When Ag3VS3Se (space group No. 160) is calculated with r²SCAN+rVV10, the computed maximum bandgap in the neighbourhood of the Fermi energy is 0.785 eV and the computed HOMO-LUMO energy gap ΔEHL is 0.785 eV.
We ran HSE06 on TiNbSb (space group No. 129) and found that its electronic density of states near the Fermi level (within about 0.2 eV) is 0.353 states/eV per atom.
We ran RS-DDH on Cr2CoGaO6 (space group No. 146) and found that its largest single-site spin moment (m_max) is 2.852 μ_B.
We ran r²SCAN on a neutral Pd vacancy (12-fold site) in TaPd5Al (space group P4/mmm) (28-atom cell, from the pure elements) and found that its E_f is 2.1 eV.
We ran LDA on neutral interstitial Zn in LaCo2Zn5 (space group No. 71) (32 atoms/cell) and found that its electronic density of states near the Fermi level (within about 0.4 eV) is 0.664 states/eV per atom.
We ran r²SCAN-L on a neutral Pd vacancy in Pt2Pd (space group I4/mmm) (27-atom cell, Pd-rich) (remark: doubtful: it includes the strain energy of another functional's geometry) and found that its E_f is 0.8 eV.
We ran HISS on a (010) slab of SrS3 (space group No. 41) (film 8.1 angstroms in thickness) and found that its computed lowest direct bandgap is 3.050 eV.
We ran PBEsol on a (110) slab of Al2PSb (space group No. 122) (film 10.3 angstroms in thickness) and found that its E_surf is 0.8 J/m2.
We ran PET-OMat-S (machine-learned potential) on Co incorporated on the Pd sublattice (next to 8 Pd and 4 Sc) in ScHfPd6 (space group No. 123) (substituted fraction x = 1/24) and found that its substitutional energy is 1.4 eV.
We ran r²SCAN on As incorporated on the Te sublattice in MgHgTe2 (space group No. 15) (substituted fraction x = 1/16) and found that its computed HOMO-LUMO energy gap ΔEHL is 0.000 eV.
When a (001) slab of CoNiSi2 (space group No. 4) (film 4.4 angstroms in thickness) is calculated with PBEsol, the E_surf is 1.6 J/m2.
When CoCu2Al (space group No. 12) is calculated with PET-OMat-S (machine-learned potential), the GH is 52.12 GPa, the isotropic Young's modulus in the Voigt–Reuss–Hill (VRH) scheme is 139.9 GPa, the VRH Poisson's ratio is 0.343, the longitudinal sound velocity vl (polycrystalline) is 5.426 km s⁻¹, the vt (polycrystal) is 2.655 km s⁻¹ and the elastic Debye temperature θD is 388.3 K.
We ran GAM on a (110) slab of RbLiZnO2 (space group No. 12) (film 12.7 angstroms in thickness) and found that its computed lowest direct bandgap is 1.568 eV.
We ran BLYP on Ni incorporated on the Cu sublattice in Co2CuAl3 (space group No. 123) (substituted fraction x = 1/4) and found that its electronic density of states near the Fermi level (within about 0.4 eV) is 0.429 states/eV per atom.
When a neutral Ta interstitial in Sr2TaNbO6 (space group P4/mmm) (30-atom cell, from the pure elements) is calculated with AM05 (remark: doubtful: it includes the strain energy of another functional's geometry), the E_f is 7.2 eV.
We ran PBEsol on a (11-20) slab of IrCo2Pt (space group No. 166) (film 4.0 angstroms in thickness) and found that its net magnetization is 1.1 μ_B/atom.